Computed values

## a-InGaZnO4 obtained at a quenching rate of 3 K ps⁻¹, O atom (neighbours Ga at 1.78 Å (which has 4 O), Zn at 2.02 Å (4 O), In at 2.18 Å (5 O); 2.22 Å from the defect) at an O vacancy (charge +2; the missing O was bonded to 2 In and 1 Ga; nearest metals In at 2.5 Å, In at 2.6 Å, Ga at 2.6 Å, Ga at 3.2 Å and Zn at 3.2 Å)
r2SCAN with half a core hole results
remark: such values missed their lab check; a learned potential made the glass
O K-edge XANES onset shift (same atom, with defect minus without): -1.15 eV
O K-edge XAS centroid shift vs. the same atom in the defect-free structure: -0.01 eV